DFT results

Q: What does r2SCAN on r2SCAN+rVV10 geometries give for the reaction Si-OH + H2S → Si-SH + H2O of one molecule with one Si-OH bond in amorphous SiO2 with one OH group to six Si (modelled as Si36O75H6) (at one 1.62 Å bond picked as typical, with the attacked Si bonded to 4 O, and the leaving O to 1 H and 1 Si at an angle of 114° to the bond) (remark: the same calculation in r2SCAN+rVV10 missed its lab check on reaction energies; the glass is a bond-switching model)?
A: The overall reaction energy from the separated molecule and glass to the reacted glass and gaseous by-product (negative if exothermic) is 0.83 eV.

Q: What does rev-vdW-DF2 give for the dissociation of adsorbed BH3 into adsorbed BH2 and H on I-precovered Mo(321) (6.3 I atoms per nm²) (A = 1.11 nm²) (remark: not checked against measurements)?
A: The reaction energy with each species adsorbed separately is -0.56 eV.

Task: estimate the HSE06-D3(BJ)//r2SCAN+rVV10 result for the etch step (*O)SiF3 + HF(g) + HF(g) → *OH + HF(g) + SiF4(g) (HF breaking the last Si-O back bond, with a second HF as the proton's relay; once the site has reacted with 1 HF) on α-quartz SiO2(0001) with 9.7 geminal OH groups per nm² (cell area 1.44 nm²) (remark: not checked against measurements; other bonds change too).
Answer: ΔE_rxn (separated reactants → separated products) -0.24 eV, reaction energy from the separated reactants to the adsorbed products, before desorption -0.29 eV and energy change on desorption of both gaseous products 0.05 eV

Task: estimate the rev-vdW-DF2 result for the reaction Hf(N(CH3)2)3(Cp)* → Hf(cyclo[CCHCHCHCH])(N(CH3)2)3* + H* on Si-terminated HfSi(210) (axes b < c < a) (remark: this method puts whole depositions too far uphill; an adsorbate's ring lies on the surface, and has nearly left its metal).
Answer: reaction energy with each species adsorbed separately -1.24 eV

Q: What does rev-vdW-DF2 give for the reaction hfac* + HCOOH* → Hhfac* + HCOO* on Ir(100) (Hhfac: hexafluoroacetylacetone (enol), hfac: hexafluoroacetylacetonate) (remark: not checked against measurements)?
A: The reaction energy with each species adsorbed separately is -0.66 eV.

Q: What does rev-vdW-DF2 give for CH2NH* → CH2N* + H* on Al/Ru-terminated RuAl(110) (remark: not checked against measurements)?
A: The reaction energy with each species adsorbed separately is -0.58 eV.

Task: estimate the rev-vdW-DF2 result for on-surface decomposition of Al(N(CH3)2)3F* to Al(N(CH3)2)3* and F* on D0₂₃ ZrAl3(110) with Al termination (remark: this method puts whole depositions too far uphill).
Answer: reaction energy with each species adsorbed separately -0.21 eV

Q: What does r2SCAN+rVV10//rev-vdW-DF2 give for the reaction Ti(N(CH3)2)CpN* → Ti(N(CH3)2)(Cp)* + N* on N/Ti-terminated TiN(100) (remark: this method puts whole depositions too far uphill)?
A: The reaction energy with each species adsorbed separately is 2.69 eV.

Task: estimate the RPBE//r2SCAN+rVV10 result for the etch step (*N)3SiF + Cl(g) → (*N)2SiClF + *N• (Cl• breaking the Si-N back bond, from the Si side) on amorphous Si3N4 with surface concentrations [F] = 4.3 nm⁻² and [NH] = 4.3 nm⁻² (initial Si coordination: F at 1.58, N at 1.73, N at 1.77, N at 1.80 Å, bond broken: 1.80 Å, lateral cell area 1.16 nm²) (remark: not checked against measurements; its edge-sharing tetrahedra may be unusually reactive; one patch of a glass that a learned potential made; one site of one small amorphous model; the surface is metastable, as it has a lower form; without the halogen atom's spin-orbit coupling).
Answer: ΔE_rxn from isolated reactants to product -1.12 eV

Task: estimate the RPBE//rev-vdW-DF2 result for the reaction SiBr3CH3* → SiBr3* + CH3* on Mo/Si-terminated tetragonal MoSi2(110) (remark: not checked against measurements).
Answer: reaction energy with each species adsorbed separately 0.49 eV

Task: estimate the RPBE//rev-vdW-DF2 result for the reaction SiCl2(CH3)2* → SiCl2CH3* + CH3* on Ni(111) (remark: not checked against measurements).
Answer: reaction energy with each species adsorbed separately 0.09 eV

Task: estimate the r2SCAN+rVV10//rev-vdW-DF2 result for the reaction Ni(tmeda)* → Ni* + tmeda* on Al-terminated Ni2Al3(10-11) (tmeda: tetramethylethylenediamine) (remark: this method puts whole depositions too far uphill).
Answer: reaction energy with each species adsorbed separately 0.38 eV